{"compound": "(101̄0) surface of AlN, capped with one NH₂ per top-layer Al and one H per top-layer N, after uptake of 8.6 HCl per nm²", "system": "0.93 nm² supercell", "method": "r2SCAN+rVV10", "remark": "a rebuilt layer, which a real surface needn't reach; from a provisional projection", "⟨ICOHP⟩ of Cl–Al bonds, added Cl bound to 1 Al [eV]": -5.63, "mean Cl-Al bond order (ICOBI) for added Cl bonded to 1 Al": 0.64}
{"compound": "initially clean α-Al₂O₃(11̄02) surface with 1.6 O atoms per nm² each replaced by 2 Cl", "system": "1.22 nm² supercell", "method": "r2SCAN+rVV10", "remark": "a rebuilt layer, which a real surface needn't reach; from a provisional projection", "⟨ICOHP⟩ of Cl–Al bonds, added Cl bound to 1 Al [eV]": -7.02, "mean Cl-Al bond order (ICOBI) for added Cl bonded to 1 Al": 0.80}